With B3LYP-D4/C-PCM with no outer waters, we obtain for aqueous [Cr(CH3N5)(OH)(H2O)4]²⁺ (octahedral, quartet, ligand bound by 1 ring N, protonated at ring N; ligand, in any protonation state: 5-aminotetrazolate) a length of the O–H bond to the most positive H atom of 0.973 Å, a ZPE of 472.6 kJ mol⁻¹ and a coordination number of Cr of 6. Calculations on an isolated pair of neutral Zr and Lu atoms (lowest electronic state found, spin-unrestricted) with scalar-relativistic PBE0 (remark: unlike r2SCAN's) yield a 2M_S at R = 1.6 Å of 1 and a 2M_S at R = 2.2 Å of 1. With HSE06-D3(BJ)//r²SCAN+rVV10, we obtain for the reaction O-Zr(C5H5)(NMe2)2* + H2O → O-Zr(C5H5)(NMe2)(OH)* + HNMe2 (co-reactant's ligand exchange; following O-H* + ZrCp(NMe2)3 → O-Zr(C5H5)(NMe2)2* + HNMe2; the grafted Zr is bonded to two O of the surface) on hydroxylated m-ZrO2(-111), OH_br density = 4.5 nm⁻² (br = bridging) (slab model with a 1.33 nm² lateral cell) (remark: r2SCAN+rVV10 missed its lab check on barriers; a higher saddle may lie on the way; the barrier may be largely the molecule's release from another site) an activation barrier from the adsorbed state of 1.81 eV, a TS energy vs. separated reactants of 0.66 eV and a reverse activation barrier measured from the adsorbed final state of 0.81 eV. Calculations on an O atom (bonded to 3 In at 2.10 to 2.15 Å) in amorphous In-Zn-O with In:Zn = 2:1 (defect-free, melt-quenched sample 1) with r²SCAN with semicore states (remark: such values missed their lab check; a learned potential made the glass) yield a C_Q(¹⁷O) of 5.02 MHz. Calculations on Bi8 I3 Pt5 in C2/m, No. 12 (relaxed using the r2SCAN functional, b the shortest axis and a the longest) with LAK (remark: without dispersion, so weakly bound layers or chains may lie too far apart) yield a ⟨vF⟩ of 5.05 ×10⁵ m/s. Calculations on the reaction Rh(PF3)* → Rh* + PF3* on Rh(211) with rev-vdW-DF2 (remark: this method missed its lab check; no saddle, as the path falls straight to the products) yield an activation energy along the proposed path, from the adsorbed reactant of 0.11 eV. Calculations on the aqueous conversion of [InCl5(H2O)]²⁻ (octahedral, singlet) to [InCl5]²⁻ (trigonal bipyramidal, singlet) (mass-balanced with liquid-phase water) with ωB97M-V/SMD//B3LYP-D4 with no outer waters (remark: not checked against measurements) yield a Gibbs energy change under standard-state conditions at 25 °C of -6.1 kJ mol⁻¹. With r²SCAN, we obtain for the point defect Ru_Ga in zinc-blende gallium(III) phosphide in F-43m, No. 216 (remark: the spin is unsure) a N_unpaired (q = +1) of 0.0, a N_unpaired (q = 0) of 1, a N_unpaired (q = -1) of 0.0, a N_unpaired (q = -2) of 1, a m_loc(Ru), q = 0, PAW-sphere projection of 0.50 Bohr magnetons and a m_loc(Ru), q = -2, PAW-sphere projection of 0.49 Bohr magnetons. With optB88-vdW//r²SCAN+rVV10, we obtain for the reaction O-[C3H9Si]* + HfCp2Me2 → O-Hf(C5H5)2Me* + [C3H9Si]Me (HfCp2Me2 = bis(cyclopentadienyl)dimethylhafnium) at a full inhibitor layer of (dimethylamino)trimethylsilane (bound by SiMe3(NMe2) + H* → SiC3H9* + C2H7N; 2.8 per nm²) on amorphous SiO2 with 4.1 OH per nm² (1.45 nm² cell) (remark: not checked against measurements; a higher saddle may lie on the way; from a constrained structure, not a true saddle; one patch of a glass that a learned potential made; the slab has a lower form) an apparent activation energy relative to the separated reactants of 2.21 eV and an Ea from the adsorbed state of 3.00 eV. With PBE0-D3(BJ), we obtain for the gas-phase reaction Si(vinyl)4 → SiH(vinyl)3 + C2H2 an absolute wavenumber of the transition state's imaginary normal mode of 756 cm-1, a breaking C-H bond length in the transition state of 1.461 Å, a breaking Si-C bond length in the transition state of 2.414 Å and a Si-H distance of the forming bond at the TS of 1.578 Å. Calculations on the gas-phase dissociative ionization e⁻ + Y(MeCp)3 → Y(MeCp)2⁺ + MeCp + 2 e⁻ with ωB97M-V//ωB97X-D3(BJ) (remark: not checked against measurements) yield a thermochemical threshold Eth(0 K) of 8.65 eV. Calculations on the removal of one neutral bromine atom from a free, rearranged CClBrI2⁺ ion to leave CClI2⁺ with ωB97M-V//ωB97X-D3(BJ) (remark: not checked against measurements) yield a fragmentation energy at 0 K of 0.61 eV. With HSE06 + transition-state theory with a kT/h prefactor, we obtain for Si dangling bond with two Si and one O back bonds near the interface of Si(001) with a HfO2/SiO2 stack (0.5 Å into the Si from interface 4, the lower (001) face of Si against SiO2, total charge 0, reaction: Si-H + H2O → Si-OH + H2) (remark: one path at one site in one model; the products have a lower arrangement; not checked against measurements) a log10 kr (s⁻¹, ZPE-corrected, T = 125 °C) of -4.5 and a log10 kr (s⁻¹, ZPE-corrected, T = 400 °C) of 2.9. Calculations on CH2F2 precursor or gas species adsorbed on hydroxylated anatase TiO2(001), terminal OH site density 4.7/nm² (molecular adsorbate, areal density 0.78 nm⁻²) with RPBE-D3//r²SCAN+rVV10 (remark: not checked against measurements; the real surface's reconstruction is left out) yield an adsorbate binding energy Eb (more negative = stronger binding) of -0.30 eV. Calculations on the point defect Fe_i in rutile stannic oxide (within the relaxation time approximation at 300 K, 1 × 10^20 defects per cm^3, each with charge +3 and 5 unpaired electrons, no scattering by free carriers) with PBEsol (partly with r²SCAN force constants) + T-matrix and Boltzmann transport (remark: the same calculation in r2SCAN missed its lab check on dopants that give free carriers; the defect's scattering is probably a little low; leaves out scattering by the defect's spin or reorientation; rough, as an atom is too loosely held to be harmonic) yield a phonon frequency at 50% cumulative lattice thermal conductivity of 2.4 THz and a MFP below which phonons contribute 50% of the lattice thermal conductivity of 51 nm. Calculations on SiGe (F-43m) at a substitutional Ga doping level of 3.7×10²⁰ cm⁻³ (Si-site dopant fraction x = 1.56%) (ordered alloy, periodically repeated neutral dopants, lattice constants fixed at the undoped r2SCAN values, no SOC) with r²SCAN (remark: the same calculation in HSE06 missed its lab check) yield an optical mass m_opt of the pristine host in the rigid-band approximation (RBA) at equivalent hole doping of 0.298 mₑ and an unscreened plasma frequency ħω_p (rigid-band model of the undoped host, same hole density) of 1.30 eV. Calculations on migration of the N atom deeper into Pt at its (111) surface (4.2 nitrogen adatoms per square nanometer (2 per cell), all left on the surface but the most weakly bound, which moves from its best surface site to its best buried site no deeper than 2.15 Å) with r²SCAN+rVV10 + harmonic transition-state theory on rescaled rev-vdW-DF2 geometries and vibrations (remark: not checked against measurements; metastable, as a structure with two adatoms bonded lies lower) yield a log₁₀[k(200 °C)/s⁻¹] of 3.4, a log₁₀[k(300 °C)/s⁻¹] of 5.0 and a log₁₀[k(400 °C)/s⁻¹] of 6.2. With PBEsol, we obtain for monoclinic HfO2, space group P21/c, doped with bismuth (6.25% of cation sites) and containing 1.56% compensating oxygen vacancies (fully relaxed Hf30Bi2O63 supercell, one special quasi-random structure) a mean strain-clamped static permittivity, electronic plus ionic of 19.1, a smallest principal static relative permittivity, strain-clamped of 15.9, an intermediate principal static dielectric constant at constant strain of 20.0 and an ε_max^S (static, largest principal value) of 21.3. With harmonic transition-state theory on RPBE//rev-vdW-DF2, we obtain for the reaction RuCl2(CO)3* + H* → RuCl(CO)3* + HCl* on Ru(0001) (remark: only an estimate, as no saddle converged) a common logarithm of the rate constant of the forward reaction in s⁻¹ per site, at 200 °C and unit coverages of -3.2, a common logarithm of the rate constant of the forward reaction in s⁻¹ per site, at 300 °C and unit coverages of -0.3, a common logarithm of the rate constant of the forward reaction in s⁻¹ per site, at 400 °C and unit coverages of 1.7 and a log10 of the reverse rate constant in s⁻¹ at 300 °C, per site at unit coverages of 9.6. Calculations on a peroxy linkage formed by self-trapped holes (charge state +2) in an amorphous oxide of In and Ga in the atomic ratio 3:1 (residing within a few Å of an O atom with states at the top of the valence band, original first shell: 1 Ga at 1.90 Å, 2 In at 2.13 and 2.18 Å) with r²SCAN (remark: a learned potential made the glass; not checked against measurements, and a related check on crystals missed; a single hole may be bound too weakly; one site in one model; includes a lasting rearrangement of the glass) yield a (2+/1+) charge transition level below the CBM of 0.91 eV and a (2+/1+) charge transition level above the VBM of 0.41 eV. With RPBE, we obtain for a regular Si-O bond near the interface of orthorhombic Hf0.5Zr0.5O2(100) on amorphous SiO2 (0.6 Å into the amorphous SiO2 from interface 1, total charge 0, reaction: among the atoms of Si-O + HF, a step that breaks Hf-O, Hf-O, Si-O, Si-F and O-H and forms Hf-O, Hf-O, Si-F, Si-O and O-H) (remark: one path at one site in one model; a more direct path may be much lower; may include a change elsewhere in the stack; more than one step, with one saddle converged; not checked against measurements) an apparent reaction barrier measured from the isolated neutral site and gaseous HF of 1.53 eV. With r²SCAN-D4//PBE0-D3(BJ), we obtain for the gas-phase reaction AlMe2(NEt2) → AlMe(NEt2) + Me (remark: not checked against measurements) a bond dissociation energy at 298 K (as an enthalpy) of 322.1 kJ mol⁻¹. Calculations on N on C's site in C in Fd-3m (charge 0, spin 1/2, about C3v symmetry, nucleus: C with 4 C at 1.53 to 1.54 Å, 3.73 Å from the atom with the most spin, mean of 3 alike) with PBEsol on HSE06 geometries yield a ¹³C isotropic hyperfine parameter a_iso of 13.4 MHz, a ¹³C anisotropic hyperfine parameter b (A∥ = a + 2b) of 1.07 MHz and a N↑ − N↓ in the atom's Voronoi cell of 0.010 electrons. With r²SCAN, we obtain for substitutional Sn on the Si site at the 30° Shockley partial dislocation in silicon in Fd-3m, No. 227 (Burgers vector 1/6⟨112⟩, line along ⟨110⟩, glide plane (111), core structure: glide set, with its core atoms paired along the line, one defect per 15.4 Å of line) (remark: this method missed its lab check) a dislocation binding energy for a Fermi level 0.14 eV above the valence band maximum, positive if attractive of 0.33 eV and a dislocation binding energy for a Fermi level 0.73 eV above the valence band maximum, positive if attractive of 0.33 eV. Calculations on an O atom (neighbours In at 2.06 Å (which has 4 O), In at 2.16 Å (5 O), Zn at 2.16 Å (4 O), In at 2.34 Å (6 O); 2.42 Å from the defect) at an O vacancy (charge +2; the missing O was bonded to 2 In and 2 Zn; nearest metals Zn at 1.9 Å, Zn at 2.3 Å, In at 2.3 Å, In at 3.0 Å and Zn at 3.3 Å) in amorphous InGaZnO4 of low density (4.75 g/cm³) with HSE06 on r²SCAN geometries (remark: such values missed their lab check; a learned potential made the glass; the structure isn't a minimum in HSE06; includes a lasting rearrangement of the glass) yield a C_Q(¹⁷O) of 1.95 MHz and an electric field gradient asymmetry parameter of 0.51. Calculations on the Al vacancy on Al-terminated Cmmm Al2Ti(001) (most stable ideal termination, axes chosen so that a < b) with PBEsol + transition-state theory with r²SCAN vibrations (remark: the same calculation in r2SCAN missed its lab check on pure metals' adatoms; this ideal face wouldn't be stable in equilibrium) yield a log10[Dd (cm²/s)] across [100] at T = 300 °C of -6.9, a log10 [δ_sD_s (cm³/s)] across [100], 100 °C, stoichiometric compound of -26.7, a log10 [δ_sD_s (cm³/s)] across [100], 300 °C, stoichiometric compound of -20.5 and a log10 [δ_sD_s (cm³/s)] across [100], 400 °C, stoichiometric compound of -18.8. Calculations on the hydrogen–cadmium neutral-atom pair in isolation (head-on impact, CM-frame energies, lowest electronic state obtained) with scalar-relativistic r²SCAN (remark: not checked against measurements) yield a distance of closest approach at 1 eV of 1.281 Å, a distance of closest approach at 3 eV of 1.158 Å, a distance of closest approach at 10 eV of 0.954 Å, a distance of closest approach at 30 eV of 0.736 Å, a distance of closest approach at 100 eV of 0.517 Å and a distance of closest approach at 300 eV of 0.3502 Å. With r²SCAN, we obtain for the Al monovacancy on the Al termination of D022-type Al3Ti(001) (bulk-terminated, minimum-surface-energy termination) (remark: not checked against measurements) an effective formation energy at 300 °C relative to the stoichiometric bulk crystal of 0.69 eV. With rev-vdW-DF2, we obtain for the reaction Al(C2H5)2(Cp)* → Al(C2H5)(Cp)* + C2H5* on Al/Sc-terminated Al3Sc(111) an Al-C bond length in the transition state (breaking bond) of 2.65 Å, a ν_imag of the transition state (magnitude, slab frozen) of 109 cm-1, a q_ads(TS), net Bader charge of -1.16 e and a ZPVE correction to the forward barrier height of 0.02 eV. Calculations on a Zn atom (neighbours O at 1.95, 1.96, 2.04 and 2.17 Å; nearest metal Zn at 2.84 Å; 1.99 Å from the defect) at an O vacancy (charge +2; the missing O was bonded to 1 In, 1 Ga and 1 Zn; nearest metals Zn at 2.0 Å, Ga at 2.5 Å, In at 2.5 Å, Zn at 3.2 Å and Ga at 3.6 Å) in amorphous In-Ga-Zn oxide (In:Ga:Zn = 4:2:3) with HSE06 on r²SCAN geometries (remark: such values missed their lab check; a learned potential made the glass) yield a ⁶⁷Zn NQCC (C_Q) of 33.7 MHz and an electric field gradient asymmetry parameter of 0.55. Calculations on a freestanding (101)-oriented Hf0.5Zr0.5O2 thin film 6 cation layers thick, cut from the ferroelectric orthorhombic Pca2_1 phase (polarization along c, alternating Hf and Zr planes, 1 F⁻ adsorbed on the positive surface and as many O replaced by F on the negative surface per 37 Å² cell) with HSE06 on r²SCAN+rVV10 geometries (remark: not checked against measurements; the k-mesh can miss a band edge) yield an ionisation potential at the positive polar surface of 7.86 eV, an IP (P⁻ surface) of 8.15 eV, an EA (positive polar face) of 2.69 eV, an electron affinity χ of the negatively poled surface of 2.99 eV and a computed bandgap (counting any surface states) of 5.16 eV. Calculations on the reaction AlH2* + CoCl2* → AlH2Cl* + CoCl* on Al/Co-terminated CoAl(110) with rev-vdW-DF2 (remark: the saddle is only one stage's, and another may be higher; DFT didn't follow the whole path) yield a Co-Cl bond length in the transition state (breaking bond) of 2.63 Å, a length of the forming Al-Cl bond in the transition state of 2.35 Å, a ν_imag of the transition state (magnitude, slab frozen) of 26 cm-1, a q_ads(TS), net Bader charge of -0.62 e and a ZPVE correction to the forward barrier height of -0.02 eV.